Formula & Case & Method & Remark & Normal stress (at 12.75% strain) [GPa] & Normal stress (at 13.5% strain) [GPa] & Normal stress (at 15% strain) [GPa] \\
\hline
Σ3 (111)[1-10] symmetric tilt grain boundary in fcc Ir & uniaxial strain along the GB normal at 0 K with no lateral strain, 12-site bicrystal supercell, shortest dimension 2.7 Å, 13 Å between GBs, E$_{cut}$ = 450 eV, zero strain at the clean bicrystal length, positive in tension & DFT-r2SCAN & not fully relaxed & 33.3 & 24.8 & 27.5 \\